Computed values

crystal	space group	case	measured	theory	remark	result
tantalum diselenide (TaSe2)	#8	I on the Se site (site 1 of 2), site fraction 1/24	-	HSE06+D3(BJ)	doubtful: the cell isn't fully relaxed	substitutional energy -0.37 eV
CsKZn2SbP	C2/m	-	-	optPBE-vdW	doubtful: it includes the strain energy of another functional's geometry	ΔE_f -0.46 eV per atom
YCu2O4	#88	-	-	optB88-vdW+U	-	mean density of states in a window of roughly ±0.4 eV centred on E_F 0.218 states/eV per atom; spin polarization around the Fermi energy 99.78 %; maximum site-projected spin moment 0.401 μ_B
MgYAl	#194	(10-10) surface plane, 4.4 Å thick film	-	r2SCAN+SOC	doubtful: it includes the strain energy of another functional's geometry	surface formation energy 1.40 J/m^2
wurtzite-stannite Cu2CdSiS4	-	Rh on the Cd site, site fraction 1/4	undoped Cu2CdSiS4 (orthorhombic, Pmn21): band gap 2.45 eV	DD-r2SCANH	doubtful	calculated maximum gap around the Fermi energy 0.909 eV
Ti2Sn	-	(10-10) film, about 8 Å thick, with Si for the outermost Sn	-	r2SCAN meta-GGA	doubtful	E_vac − E_F 3.97 eV
ScTi2Al4	#139	neutral H interstitial, supercell size: 28 atoms	-	r2SCAN meta-GGA	-	mean density of states in a window of roughly ±0.4 eV centred on E_F 0.752 states/eV per atom
Hf2NbVN4	#8	(010) surface plane, 4.7 Å thick film	-	GGA-PBEsol	-	surface formation energy 2.82 J/m^2
B8N3P4As	#25	neutral B-on-As antisite defect, 64-atom supercell, elemental reference states	-	PET-OMat-S (machine-learned potential)	-	formation enthalpy -0.04 eV
BaPtPdIn2	#129	-	-	r2SCAN meta-GGA	doubtful	mean density of states in a window of roughly ±0.2 eV centred on E_F 0.602 states/eV per atom
Hg2V2O7	#12	-	-	r2SCAN meta-GGA	-	lattice parameter along the a axis 7.290 Å; cell parameter along the b axis 9.104 Å; cell parameter along the c axis 5.042 Å; density ρ 6.278 g cm⁻³; mean nearest-neighbour distance 1.812 Å; mean bond length at the Hg site for 6-fold coordination 2.369 Å
TiTaSn4	I4/mcm	Hf substituting for Ti, 1 in 4	-	HSE06 hybrid DFT	-	substitutional energy 0.08 eV
PdAu2Sn6	C2/m	(100) surface, 5.0 Å film	-	r2SCAN meta-GGA	-	calculated band gap E_g 0.00 eV
LaRu	P63/mmc	(11-20) surface, 9.7 Å film	-	DFT-LDA	-	E_vac − E_F 3.05 eV
Ir3RhSn2	#31	-	-	vdW-DF3-opt2	-	mean density of states in a window of roughly ±0.4 eV centred on E_F 0.613 states/eV per atom
Sc3AsS2	Immm	neutral S interstitial, 30-atom cell	-	r2SCAN+rVV10	-	mean density of states in a window of roughly ±0.4 eV centred on E_F 0.415 states/eV per atom
Ca3VN3	Cmcm	Cd substituting for V, 1 in 4	-	HSE06 hybrid DFT	-	substitutional energy 5.09 eV
Y3ScPt12	#123	Zr on the Y site (site 2 of 2), site fraction 1/6	-	GGA-PBEsol	-	substitutional energy -0.48 eV
Sc5Ga2Te	#69	neutral Ga-site vacancy, supercell size: 32 atoms	-	GGA-PBEsol	-	mean density of states in a window of roughly ±0.4 eV centred on E_F 1.205 states/eV per atom
TiInSn	#11	-	-	GGA-PBEsol	-	atomic volume 20.2 Å3/atom
TiTaCo2	#123	(110) surface plane, 4.0 Å thick film	-	MS0	doubtful: it includes the strain energy of another functional's geometry	surface formation energy 2.41 J/m^2
ordered Hg0.75Zn0.125Cd0.125Te	#1	-	-	PET-MAD-S 1.6+D3(BJ) (machine-learned potential)	-	atomic volume 33.9 Å3/atom
Ti2Co3Ga	P-3m1	-	-	MACE-MPA-0 (machine-learned potential)	-	lowest optical-branch frequency at the BZ center (negative for an imaginary mode) 88.49 cm-1
ordered TiIn0.5Ga0.5	#123	neutral Ti-site vacancy, 32-atom supercell, elemental reference states	-	r2SCAN+D3(BJ)-ATM	-	formation enthalpy 1.75 eV